Simulation summary

formula  case  method  remark  k_t² [%]
wurtzite AlN with Mg on 16.7% of the cation sites and Ti on 16.7% of the cation sites  (0001) film at -1% biaxial strain, one quasi-random Al32Mg8Ti8N48 cell  r2SCAN+rVV10  this method missed its lab check  8.2
w-AlN:In with In at 16.7% of cation sites  unstressed, disorder represented by a single Al₄₀In₈N₄₈ quasirandom cell  r2SCAN+rVV10  this method missed its lab check  5.7